Calculations on an O atom (bonded to 3 In and 1 Zn; 3.57 Å from the defect) (the lower in coupling of 2 such) at an O vacancy (charge +2; the missing O was bonded to 3 In; nearest metals In at 2.0 Å, In at 2.5 Å, In at 3.4 Å, In at 3.5 Å and In at 3.7 Å) in amorphous ternary oxide containing indium and zinc in a mole ratio of 2 to 1 with LAK on r2SCAN geometries (remark: such values missed their lab check; a learned potential made the glass) yield a ¹⁷O C_Q of 2.42 MHz.

Calculations on an O atom (bonded to 2 In and 1 Zn; 3.24 Å from the defect) at interstitial H (charge -1; as H on metal; nearest metals Zn at 1.7 Å, In at 1.8 Å, Zn at 2.7 Å, Zn at 2.8 Å and Zn at 3.0 Å) in amorphous In-Ga-Zn oxide (In:Ga:Zn = 2:1:3) with DFT (r2SCAN) (remark: such values missed their lab check; a learned potential made the glass; usually not the lowest form at this charge; includes a lasting rearrangement of the glass) yield a ¹⁷O C_Q of 4.54 MHz and a quadrupolar asymmetry parameter ηQ of 0.49.

With HSE06 on r2SCAN geometries, we obtain for an O atom (bonded to 2 Ga and 2 Zn; 2.83 Å from the defect) at interstitial H (charge +1; as a hydroxyl; nearest metals Ga at 2.2 Å, Ga at 2.4 Å, Zn at 2.5 Å, Zn at 2.7 Å and Zn at 2.9 Å) in amorphous ternary oxide containing gallium and zinc in a mole ratio of 1 to 2 (remark: such values missed their lab check; a learned potential made the glass) a ¹⁷O C_Q of 2.38 MHz.

With LAK on r2SCAN geometries, we obtain for an O atom (bonded to 1 Ga and 2 Zn; 3.20 Å from the defect) at interstitial H (charge +1; as a hydroxyl; nearest metals Ga at 2.6 Å, In at 2.7 Å, In at 2.8 Å, In at 2.9 Å and Zn at 3.3 Å) in non-crystalline In–Ga–Zn oxide with [In]:[Ga]:[Zn] = 5:1:6 (remark: such values missed their lab check; a learned potential made the glass) a ¹⁷O C_Q of 4.86 MHz.

With r2SCAN with semicore states, we obtain for an O atom (bonded to 3 Ga at 1.86 to 2.06 Å) in amorphous ternary oxide containing indium and gallium in a mole ratio of 1 to 2 (sample 7, generated by quenching, no defect introduced) (remark: such values missed their lab check; a learned potential made the glass; the sign means little, as η is near 1) a ¹⁷O C_Q of 4.48 MHz.

Calculations on an O atom (bonded to 3 Ga; 3.70 Å from the defect) at an O vacancy with one H 3.9 Å away (charge +1; as H on metal; the missing O was bonded to 3 Ga; the metals nearest to the vacant site are Ga at 1.8 Å, Ga at 2.1 Å, Ga at 2.4 Å, Ga at 2.9 Å and Ga at 3.2 Å) in amorphous ternary oxide containing gallium and zinc in a mole ratio of 5 to 1 with DFT (r2SCAN) (remark: such values missed their lab check; a learned potential made the glass) yield a ¹⁷O C_Q of 6.33 MHz and a quadrupolar asymmetry parameter ηQ of 0.06.

Calculations on an O atom (bonded to 1 In and 2 Ga at 1.84 to 2.36 Å) in amorphous In-Ga oxide (In:Ga = 1:5) (defect-free, quenched sample 5) with LAK on r2SCAN geometries (remark: such values missed their lab check; a learned potential made the glass) yield a ¹⁷O C_Q of 3.83 MHz.

Calculations on an O atom (bonded to 2 In and 2 Zn at 2.00 to 2.20 Å) in amorphous ternary oxide containing indium and zinc in a mole ratio of 1 to 2 (sample 7, generated by quenching, no defect introduced) with r2SCAN with semicore states (remark: such values missed their lab check; a learned potential made the glass) yield a ¹⁷O C_Q of -2.76 MHz.

With DFT (r2SCAN), we obtain for an O atom (bonded to 1 Ga and 3 Zn; 3.01 Å from the defect) at an O vacancy with one H 2.4 Å away (charge -1; as H on metal; the missing O was bonded to 1 In, 1 Ga and 2 Zn; the metals nearest to the vacant site are In at 1.7 Å, In at 1.9 Å, Ga at 2.5 Å, In at 2.5 Å and In at 3.4 Å) in non-crystalline In–Ga–Zn oxide with [In]:[Ga]:[Zn] = 3:2:1 (remark: such values missed their lab check; a learned potential made the glass; it may ionize in a larger cell; metals trap two of the electrons, and in HSE06 such forms are almost never as stable as charge +1) a ¹⁷O C_Q of -2.56 MHz and a quadrupolar asymmetry parameter ηQ of 0.74.

With DFT (r2SCAN), we obtain for an O atom (bonded to 4 In; 3.40 Å from the defect) at an O vacancy holding one H (charge -1; as H on metal; the missing O was bonded to 4 In; nearest metals In at 2.1 Å, In at 2.2 Å, In at 2.3 Å, In at 2.4 Å and Ga at 2.7 Å) in amorphous ternary oxide containing indium and gallium in a mole ratio of 2 to 1 (remark: such values missed their lab check; a learned potential made the glass; it may ionize in a larger cell; metals trap two of the electrons, and in HSE06 such forms are almost never as stable as charge +1) a ¹⁷O C_Q of 2.14 MHz and a quadrupolar asymmetry parameter ηQ of 0.61.

Calculations on an O atom (of a hydroxyl; neighbours Ga at 1.83 Å (which has 4 O), Ga at 2.04 Å (5 O); H at 0.968 Å; 0.97 Å from the defect) at an O vacancy holding two H (charge +2; as one H on metal and a hydroxyl; the missing O was bonded to 2 Ga and 1 Zn; nearest metals Ga at 1.7 Å, Ga at 1.9 Å, Zn at 2.3 Å, Zn at 2.7 Å and Ga at 3.4 Å) in amorphous Ga-Zn oxide (Ga:Zn = 1:1) with HSE06 on r2SCAN geometries (remark: such values missed their lab check; a learned potential made the glass) yield a ¹⁷O C_Q of 7.68 MHz and a quadrupolar asymmetry parameter ηQ of 0.76.

Calculations on an O atom (bonded to 1 In, 1 Ga and 1 Zn; 3.01 Å from the defect) at an O vacancy (charge 0; the missing O was bonded to 3 In; nearest metals In at 1.4 Å, In at 2.1 Å, In at 2.2 Å, Ga at 3.1 Å and Zn at 3.3 Å) in non-crystalline In–Ga–Zn oxide with [In]:[Ga]:[Zn] = 2:3:1 with DFT (r2SCAN) (remark: such values missed their lab check; a learned potential made the glass) yield a ¹⁷O C_Q of 2.60 MHz and a quadrupolar asymmetry parameter ηQ of 0.12.

Calculations on an O atom (bonded to 2 Ga and 1 Zn at 1.80 to 2.07 Å) in amorphous ternary oxide containing gallium and zinc in a mole ratio of 2 to 1 (sample 4, generated by quenching, no defect introduced) with LAK on r2SCAN geometries (remark: such values missed their lab check; a learned potential made the glass) yield a ¹⁷O C_Q of 3.97 MHz.

With r2SCAN with semicore states, we obtain for an O atom (bonded to 2 In, 1 Ga and 1 Zn at 1.94 to 2.22 Å) in non-crystalline In–Ga–Zn oxide with [In]:[Ga]:[Zn] = 4:1:1 (sample 7, generated by quenching, no defect introduced) (remark: such values missed their lab check; a learned potential made the glass; the sign means little, as η is near 1) a ¹⁷O C_Q of 2.84 MHz.

Calculations on an O atom (bonded to 3 In at 2.01 to 2.19 Å) in non-crystalline In–Ga–Zn oxide with [In]:[Ga]:[Zn] = 10:1:1 (sample 6, generated by quenching, no defect introduced) with LAK on r2SCAN geometries (remark: such values missed their lab check; a learned potential made the glass) yield a ¹⁷O C_Q of -3.27 MHz.

With HSE06 on r2SCAN geometries, we obtain for an O atom (bonded to 1 In and 2 Zn; 3.04 Å from the defect) at an O vacancy (charge +2; the missing O was bonded to 1 In and 2 Zn; nearest metals Zn at 2.0 Å, Zn at 2.1 Å, In at 2.2 Å, Zn at 3.4 Å and Zn at 3.6 Å) in amorphous ternary oxide containing indium and zinc in a mole ratio of 1 to 1 (remark: such values missed their lab check; a learned potential made the glass) a ¹⁷O C_Q of 4.57 MHz.

Calculations on an O atom (bonded to 1 In and 2 Ga; 2.60 Å from the defect) at an O vacancy holding one H (charge -1; as H on metal; the missing O was bonded to 2 Ga and 1 Zn; nearest metals Zn at 1.6 Å, Ga at 1.7 Å, Ga at 1.9 Å, Ga at 3.2 Å and Ga at 3.2 Å) in non-crystalline In–Ga–Zn oxide with [In]:[Ga]:[Zn] = 1:4:1 with DFT (r2SCAN) (remark: such values missed their lab check; a learned potential made the glass; metals trap two of the electrons, and in HSE06 such forms are almost never as stable as charge +1) yield a ¹⁷O C_Q of 2.84 MHz and a quadrupolar asymmetry parameter ηQ of 0.84.

Calculations on an O atom (bonded to 3 Ga; 3.23 Å from the defect) at an O vacancy holding one H (charge -1; as H on metal; the missing O was bonded to 3 Ga; nearest metals Ga at 1.4 Å, Ga at 1.7 Å, Ga at 2.1 Å, Ga at 3.1 Å and Ga at 3.5 Å) in amorphous Ga₂O₃ with HSE06 on r2SCAN geometries (remark: such values missed their lab check; a learned potential made the glass; metals trap two of the electrons) yield a ¹⁷O C_Q of 6.05 MHz.

Calculations on an O atom (bonded to 4 Zn; 3.77 Å from the defect) at interstitial H (charge +1; as a hydroxyl; nearest metals Zn at 2.4 Å, Zn at 2.5 Å, Zn at 2.5 Å, Zn at 2.6 Å and In at 2.7 Å) in amorphous ternary oxide containing indium and zinc in a mole ratio of 1 to 5 with HSE06 on r2SCAN geometries (remark: such values missed their lab check; a learned potential made the glass) yield a ¹⁷O C_Q of 1.25 MHz.

With LAK on r2SCAN geometries, we obtain for an O atom (bonded to 1 In and 2 Ga at 1.83 to 2.22 Å) in non-crystalline In–Ga–Zn oxide with [In]:[Ga]:[Zn] = 1:3:2 (sample 8, generated by quenching, no defect introduced) (remark: such values missed their lab check; a learned potential made the glass) a ¹⁷O C_Q of 4.37 MHz.

With HSE06 on r2SCAN geometries, we obtain for an O atom (bonded to 1 Ga and 2 Zn; 2.99 Å from the defect) at interstitial H (charge +1; as a hydroxyl; nearest metals Ga at 2.4 Å, Zn at 2.4 Å, Zn at 2.5 Å, Ga at 2.6 Å and Zn at 2.7 Å) in amorphous Ga-Zn oxide (Ga:Zn = 1:5) (remark: such values missed their lab check; a learned potential made the glass) a ¹⁷O C_Q of 3.67 MHz.

Calculations on an O atom (bonded to 4 In; 3.45 Å from the defect) at an O vacancy holding one H (charge +1; as H on metal; the missing O was bonded to 3 In; nearest metals In at 1.9 Å, In at 2.0 Å, In at 2.1 Å, Zn at 3.5 Å and In at 3.5 Å) in amorphous In-Zn oxide (In:Zn = 5:1) with LAK on r2SCAN geometries (remark: such values missed their lab check; a learned potential made the glass) yield a ¹⁷O C_Q of 3.07 MHz.

Calculations on an O atom (bonded to 2 In and 2 Zn; 3.38 Å from the defect) at an O vacancy holding one H (charge -1; as H on metal; the missing O was bonded to 1 In, 1 Ga and 2 Zn; nearest metals Ga at 1.7 Å, Zn at 1.9 Å, In at 2.1 Å, Zn at 2.2 Å and Zn at 3.4 Å) in a-InGaZnO₄ (cooling rate 270 K/ps) with LAK on r2SCAN geometries (remark: such values missed their lab check; a learned potential made the glass; metals trap two of the electrons, and in HSE06 such forms are almost never as stable as charge +1) yield a ¹⁷O C_Q of 2.00 MHz.

With LAK on r2SCAN geometries, we obtain for an O atom (bonded to 2 In and 2 Ga; 3.62 Å from the defect) at interstitial H (charge +1; as a hydroxyl; nearest metals In at 2.5 Å, Ga at 2.5 Å, Ga at 2.7 Å, Ga at 3.1 Å and Ga at 3.1 Å) in amorphous ternary oxide containing indium and gallium in a mole ratio of 1 to 1 (remark: such values missed their lab check; a learned potential made the glass; includes a lasting rearrangement of the glass) a ¹⁷O C_Q of -2.02 MHz.